{"formula": "YSc2AlS6", "sg": "R3", "xc": "r2SCAN meta-GGA", "electron occupation of the 4d subshell per yttrium atom": 1.7, "electron occupation of the 3d subshell per scandium atom": 1.5, "electron occupation of the 3p subshell per aluminum atom": 1.7, "electron occupation of the 3p subshell per sulfur atom": 4.8, "centroid of the occupied S 3p PDOS (E_VBM = 0) [eV]": -2.02}
{"formula": "Fe2Ge", "sg": "P-3m1", "xc": "r2SCAN meta-GGA", "electron occupation of the 3d subshell per iron atom": 6.8, "occupied Fe 3d band center relative to the Fermi level [eV]": -2.66, "electron occupation of the 4s subshell per germanium atom": 1.5, "occupied Ge 4s band center relative to the Fermi level [eV]": -10.01, "electron occupation of the 4p subshell per germanium atom": 3.2, "occupied Ge 4p band center relative to the Fermi level [eV]": -4.60}
{"formula": "Sr2MnRh4As3", "sg": "P-4m2", "xc": "r2SCAN meta-GGA", "electron occupation of the 3d subshell per manganese atom": 5.6, "occupied Mn 3d band center relative to the Fermi level [eV]": -2.96, "electron occupation of the 4d subshell per rhodium atom": 8.5, "occupied Rh 4d band center relative to the Fermi level [eV]": -2.72, "electron occupation of the 4s subshell per arsenic atom": 1.6, "occupied As 4s band center relative to the Fermi level [eV]": -11.86}
{"formula": "C8H6ClN3O", "sg": "P-1", "xc": "r2SCAN+rVV10", "electron occupation of the 2p subshell per carbon atom": 2.6, "centroid of the occupied C 2p PDOS (E_VBM = 0) [eV]": -5.36, "electron occupation of the 1s subshell per hydrogen atom": 0.6, "centroid of the occupied H 1s PDOS (E_VBM = 0) [eV]": -6.70, "electron occupation of the 2p subshell per oxygen atom": 4.7, "centroid of the occupied O 2p PDOS (E_VBM = 0) [eV]": -3.80}
{"formula": "Ni5CuGa6", "sg": "Cmmm", "xc": "r2SCAN meta-GGA", "electron occupation of the 3d subshell per nickel atom": 8.9, "occupied Ni 3d band center relative to the Fermi level [eV]": -2.19, "electron occupation of the 3d subshell per copper atom": 9.7, "occupied Cu 3d band center relative to the Fermi level [eV]": -4.01, "electron occupation of the 4s subshell per gallium atom": 1.1, "occupied Ga 4s band center relative to the Fermi level [eV]": -7.88}
{"formula": "K3Tm3NpS8", "sg": "R-3m", "xc": "r2SCAN+rVV10", "electron occupation of the 3p subshell per sulfur atom": 4.8, "centroid of the occupied S 3p PDOS (E_VBM = 0) [eV]": -1.90}
{"formula": "C18H14ClNO3", "sg": "P2_1", "xc": "r2SCAN+rVV10", "electron occupation of the 2p subshell per nitrogen atom": 3.2, "centroid of the occupied N 2p PDOS (E_VBM = 0) [eV]": -5.53, "electron occupation of the 3p subshell per chlorine atom": 5.0, "centroid of the occupied Cl 3p PDOS (E_VBM = 0) [eV]": -3.23}
{"formula": "LaZrIr", "sg": "P4/nmm", "xc": "r2SCAN meta-GGA", "electron occupation of the 5d subshell per lanthanum atom": 2.3, "occupied La 5d band center relative to the Fermi level [eV]": -1.74, "electron occupation of the 4f subshell per lanthanum atom": 0.2, "occupied La 4f band center relative to the Fermi level [eV]": -1.91, "electron occupation of the 4d subshell per zirconium atom": 3.0, "occupied Zr 4d band center relative to the Fermi level [eV]": -2.36}
{"formula": "NaSrAuSe2", "sg": "P2/c", "xc": "r2SCAN+rVV10", "electron occupation of the 5d subshell per gold atom": 9.6, "centroid of the occupied Au 5d PDOS (E_VBM = 0) [eV]": -3.31, "electron occupation of the 4p subshell per selenium atom": 5.2, "centroid of the occupied Se 4p PDOS (E_VBM = 0) [eV]": -1.81}
{"formula": "C8H22N8NiO10", "sg": "P-1", "xc": "r2SCAN+rVV10", "electron occupation of the 3d subshell per nickel atom": 8.2, "centroid of the occupied Ni 3d PDOS (E_VBM = 0) [eV]": -1.07, "electron occupation of the 2p subshell per carbon atom": 2.1, "centroid of the occupied C 2p PDOS (E_VBM = 0) [eV]": -6.36, "electron occupation of the 2p subshell per oxygen atom": 4.8, "centroid of the occupied O 2p PDOS (E_VBM = 0) [eV]": -4.06}
{"formula": "CoSeO4·H2O", "sg": "C2/c", "xc": "r2SCAN+U", "electron occupation of the 3d subshell per cobalt atom": 7.2, "centroid of the occupied Co 3d PDOS (E_VBM = 0) [eV]": -2.15, "electron occupation of the 1s subshell per hydrogen atom": 0.4, "centroid of the occupied H 1s PDOS (E_VBM = 0) [eV]": -7.77, "electron occupation of the 4p subshell per selenium atom": 1.4, "centroid of the occupied Se 4p PDOS (E_VBM = 0) [eV]": -6.11}
{"formula": "HfRh5Ge", "sg": "P4/mmm", "xc": "r2SCAN meta-GGA", "electron occupation of the 4p subshell per germanium atom": 2.8, "occupied Ge 4p band center relative to the Fermi level [eV]": -3.89}
{"formula": "C11H11N3O2", "sg": "P-1", "xc": "r2SCAN+rVV10", "electron occupation of the 2p subshell per carbon atom": 2.8, "centroid of the occupied C 2p PDOS (E_VBM = 0) [eV]": -5.78, "electron occupation of the 1s subshell per hydrogen atom": 0.7, "centroid of the occupied H 1s PDOS (E_VBM = 0) [eV]": -6.41, "electron occupation of the 2p subshell per oxygen atom": 4.4, "centroid of the occupied O 2p PDOS (E_VBM = 0) [eV]": -4.35}
{"formula": "Y2Mn3Si5", "sg": "P4/mnc", "xc": "r2SCAN meta-GGA", "electron occupation of the 4d subshell per yttrium atom": 2.4, "occupied Y 4d band center relative to the Fermi level [eV]": -3.05, "electron occupation of the 3d subshell per manganese atom": 5.9, "occupied Mn 3d band center relative to the Fermi level [eV]": -2.40, "electron occupation of the 3p subshell per silicon atom": 2.9, "occupied Si 3p band center relative to the Fermi level [eV]": -3.94}
{"formula": "LaAgZnAl", "sg": "F-43m", "xc": "r2SCAN meta-GGA", "electron occupation of the 5d subshell per lanthanum atom": 2.8, "occupied La 5d band center relative to the Fermi level [eV]": -2.60, "electron occupation of the 4f subshell per lanthanum atom": 0.2, "occupied La 4f band center relative to the Fermi level [eV]": -2.05, "electron occupation of the 4d subshell per silver atom": 9.7, "occupied Ag 4d band center relative to the Fermi level [eV]": -5.42}
{"formula": "C13H18N4O3", "sg": "C2/c", "xc": "r2SCAN+rVV10", "electron occupation of the 2p subshell per carbon atom": 2.7, "centroid of the occupied C 2p PDOS (E_VBM = 0) [eV]": -5.00, "electron occupation of the 1s subshell per hydrogen atom": 0.6, "centroid of the occupied H 1s PDOS (E_VBM = 0) [eV]": -5.92, "electron occupation of the 2p subshell per oxygen atom": 5.0, "centroid of the occupied O 2p PDOS (E_VBM = 0) [eV]": -3.24}
{"formula": "Cs3CePa3Se8", "sg": "R-3m", "xc": "r2SCAN+rVV10", "electron occupation of the 5f subshell per protactinium atom": 1.9, "occupied Pa 5f band center relative to the Fermi level [eV]": -0.95, "electron occupation of the 4p subshell per selenium atom": 4.6, "occupied Se 4p band center relative to the Fermi level [eV]": -3.58}
{"formula": "Ba5SiO4Cl6", "sg": "C2/c", "xc": "r2SCAN meta-GGA", "electron occupation of the 3p subshell per chlorine atom": 5.8, "centroid of the occupied Cl 3p PDOS (E_VBM = 0) [eV]": -1.70}
{"formula": "K2CuP3S9", "sg": "P21/c", "xc": "r2SCAN+rVV10", "electron occupation of the 3p subshell per potassium atom": 6.0, "centroid of the occupied K 3p PDOS (E_VBM = 0) [eV]": -13.48, "electron occupation of the 3d subshell per copper atom": 9.7, "centroid of the occupied Cu 3d PDOS (E_VBM = 0) [eV]": -1.43, "electron occupation of the 3p subshell per phosphorus atom": 2.8, "electron occupation of the 3p subshell per sulfur atom": 4.6}
{"formula": "CuMg6ZnO8", "sg": "P4/mmm", "xc": "r2SCAN+U", "electron occupation of the 3d subshell per copper atom": 9.2, "centroid of the occupied Cu 3d PDOS (E_VBM = 0) [eV]": -4.70, "electron occupation of the 3d subshell per zinc atom": 9.9, "centroid of the occupied Zn 3d PDOS (E_VBM = 0) [eV]": -5.85, "electron occupation of the 2p subshell per oxygen atom": 5.5, "centroid of the occupied O 2p PDOS (E_VBM = 0) [eV]": -4.02}
{"formula": "Ni3Rh2Se8", "sg": "C2/m", "xc": "r2SCAN meta-GGA", "electron occupation of the 3d subshell per nickel atom": 8.6, "occupied Ni 3d band center relative to the Fermi level [eV]": -2.63, "electron occupation of the 4d subshell per rhodium atom": 8.0, "occupied Rh 4d band center relative to the Fermi level [eV]": -2.93, "electron occupation of the 4p subshell per selenium atom": 4.3, "occupied Se 4p band center relative to the Fermi level [eV]": -3.80}
{"formula": "Ti4Sb2P", "sg": "Pbam", "xc": "r2SCAN meta-GGA", "electron occupation of the 3p subshell per phosphorus atom": 3.8, "occupied P 3p band center relative to the Fermi level [eV]": -4.03}
{"formula": "Na4Al3Si3O12Cl", "sg": "P-43n", "xc": "r2SCAN meta-GGA", "electron occupation of the 3p subshell per aluminum atom": 0.7, "centroid of the occupied Al 3p PDOS (E_VBM = 0) [eV]": -3.11, "electron occupation of the 3p subshell per silicon atom": 0.9, "centroid of the occupied Si 3p PDOS (E_VBM = 0) [eV]": -3.61, "electron occupation of the 2p subshell per oxygen atom": 5.2, "centroid of the occupied O 2p PDOS (E_VBM = 0) [eV]": -2.02}
{"formula": "BaC2O4·H2O", "sg": "C2/m", "xc": "r2SCAN meta-GGA", "electron occupation of the 5p subshell per barium atom": 6.0, "centroid of the occupied Ba 5p PDOS (E_VBM = 0) [eV]": -10.26, "electron occupation of the 1s subshell per hydrogen atom": 0.4, "centroid of the occupied H 1s PDOS (E_VBM = 0) [eV]": -7.33, "electron occupation of the 2p subshell per carbon atom": 1.9, "centroid of the occupied C 2p PDOS (E_VBM = 0) [eV]": -6.13}
{"formula": "NaSc(CN2)2", "sg": "Pbcn", "xc": "r2SCAN meta-GGA", "electron occupation of the 3d subshell per scandium atom": 1.3, "centroid of the occupied Sc 3d PDOS (E_VBM = 0) [eV]": -3.57, "electron occupation of the 2p subshell per carbon atom": 1.9, "centroid of the occupied C 2p PDOS (E_VBM = 0) [eV]": -4.67, "electron occupation of the 2p subshell per nitrogen atom": 4.0, "centroid of the occupied N 2p PDOS (E_VBM = 0) [eV]": -3.21}
{"formula": "BaCuZnF7", "sg": "P2_1/c", "xc": "r2SCAN meta-GGA", "electron occupation of the 2p subshell per fluorine atom": 5.7, "centroid of the occupied F 2p PDOS (E_VBM = 0) [eV]": -2.44}
{"formula": "YNiIr2B2", "sg": "Cmmm", "xc": "r2SCAN meta-GGA", "electron occupation of the 2p subshell per boron atom": 2.6, "occupied B 2p band center relative to the Fermi level [eV]": -4.80}
{"formula": "Pr2USe5", "sg": "Pnma", "xc": "r2SCAN+rVV10", "electron occupation of the 5d subshell per praseodymium atom": 1.8, "electron occupation of the 6d subshell per uranium atom": 2.4, "electron occupation of the 5f subshell per uranium atom": 2.9, "centroid of the occupied U 5f PDOS (E_VBM = 0) [eV]": -0.92, "electron occupation of the 4p subshell per selenium atom": 4.5, "centroid of the occupied Se 4p PDOS (E_VBM = 0) [eV]": -2.87}
{"formula": "Mg2Ir3Sn", "sg": "P-3m1", "xc": "r2SCAN meta-GGA", "electron occupation of the 5d subshell per iridium atom": 8.4, "occupied Ir 5d band center relative to the Fermi level [eV]": -2.58, "electron occupation of the 5s subshell per tin atom": 1.3, "occupied Sn 5s band center relative to the Fermi level [eV]": -8.95, "electron occupation of the 5p subshell per tin atom": 2.9, "occupied Sn 5p band center relative to the Fermi level [eV]": -4.65}
{"formula": "HoMn2Si2", "sg": "I4/mmm", "xc": "r2SCAN meta-GGA", "electron occupation of the 5d subshell per holmium atom": 2.3, "occupied Ho 5d band center relative to the Fermi level [eV]": -2.79, "electron occupation of the 3d subshell per manganese atom": 5.9, "occupied Mn 3d band center relative to the Fermi level [eV]": -2.16, "electron occupation of the 3p subshell per silicon atom": 3.1, "occupied Si 3p band center relative to the Fermi level [eV]": -3.36}
{"formula": "RhIrB", "sg": "Fdd2", "xc": "r2SCAN meta-GGA", "electron occupation of the 4d subshell per rhodium atom": 8.2, "occupied Rh 4d band center relative to the Fermi level [eV]": -2.71, "electron occupation of the 5d subshell per iridium atom": 7.8, "occupied Ir 5d band center relative to the Fermi level [eV]": -3.85, "electron occupation of the 2p subshell per boron atom": 2.5, "occupied B 2p band center relative to the Fermi level [eV]": -5.09}
{"formula": "NaSr2CrF8", "sg": "P2_1/c", "xc": "r2SCAN+U", "electron occupation of the 3d subshell per chromium atom": 3.9, "centroid of the occupied Cr 3d PDOS (E_VBM = 0) [eV]": -2.00, "electron occupation of the 2p subshell per fluorine atom": 5.7, "centroid of the occupied F 2p PDOS (E_VBM = 0) [eV]": -3.22}